First-principles data

chalcopyrite SnCdP₂ (I4̄2d), negative charge carriers (e⁻)
functional: r2SCAN + spin-orbit coupling
S (300 K, doping 1e+18 cm⁻³): -180 μV/K
S (300 K, doping 1e+19 cm⁻³): -58 μV/K

Pd2OF2 (I41/amd), electrons
functional: r2SCAN + spin-orbit coupling
remark: The undoped crystal's own electrons and holes change the coefficient by 10 μV/K or more up to 10¹⁸ per cm³ at 900 K, and the second set's often at heavier doping and lower temperature too. Those values hang on the gap, and on giving electrons and holes the same relaxation time. r2SCAN usually makes a gap too narrow. HSE06 gives these bands a gap of 2.87 eV
S (300 K, doping 1e+18 cm⁻³): -715 μV/K
S (300 K, doping 1e+19 cm⁻³): -517 μV/K
S (300 K, doping 1e+20 cm⁻³): -318 μV/K
S (300 K, doping 1e+21 cm⁻³): -118 μV/K

orthorhombic W₃Sc₂O₁₂, negative charge carriers (e⁻)
functional: r2SCAN + spin-orbit coupling
S (300 K, doping 1e+18 cm⁻³): -614 μV/K
S (300 K, doping 1e+19 cm⁻³): -416 μV/K
S (300 K, doping 1e+20 cm⁻³): -221 μV/K
S (300 K, doping 1e+21 cm⁻³): -63 μV/K

CrMgSr₂N₄ (Pmmn), hole transport
functional: HSE06 + spin-orbit coupling
S (300 K, doping 1e+18 cm⁻³): 639 μV/K
S (300 K, doping 1e+19 cm⁻³): 442 μV/K
S (300 K, doping 1e+20 cm⁻³): 255 μV/K
S (300 K, doping 1e+21 cm⁻³): 99 μV/K

BiZnSr₂P (P2₁/m), negative charge carriers (e⁻)
functional: r2SCAN + spin-orbit coupling
remark: The undoped crystal's own electrons and holes change the coefficient by 10 μV/K or more up to 10¹⁹ per cm³ at 600 K and up to 10¹⁹ at 900 K, and the second set's often at heavier doping and lower temperature too. Those values, of which some even have their sign reversed, hang on the gap, and on giving electrons and holes the same relaxation time. r2SCAN usually makes a gap too narrow. HSE06 gives these bands a gap of 0.68 eV
S (300 K, doping 1e+18 cm⁻³): -567 μV/K
S (300 K, doping 1e+19 cm⁻³): -370 μV/K
S (300 K, doping 1e+20 cm⁻³): -182 μV/K
S (300 K, doping 1e+21 cm⁻³): -52 μV/K

Ca3AsCl3 (Pm-3m), holes
functional: HSE06 + spin-orbit coupling
S (300 K, doping 1e+18 cm⁻³): 462 μV/K
S (300 K, doping 1e+19 cm⁻³): 268 μV/K
S (300 K, doping 1e+20 cm⁻³): 105 μV/K
S (300 K, doping 1e+21 cm⁻³): 39 μV/K

layered perovskite Nb₂Sr₂O₇ (Cmc2₁), hole transport
functional: HSE06 + spin-orbit coupling
S (300 K, doping 1e+18 cm⁻³): 694 μV/K
S (300 K, doping 1e+19 cm⁻³): 496 μV/K
S (300 K, doping 1e+20 cm⁻³): 298 μV/K
S (300 K, doping 1e+21 cm⁻³): 107 μV/K

TiHfO₄ (P1̄), hole transport
functional: r2SCAN + spin-orbit coupling
S (300 K, doping 1e+18 cm⁻³): 672 μV/K
S (300 K, doping 1e+19 cm⁻³): 475 μV/K
S (300 K, doping 1e+20 cm⁻³): 284 μV/K
S (300 K, doping 1e+21 cm⁻³): 131 μV/K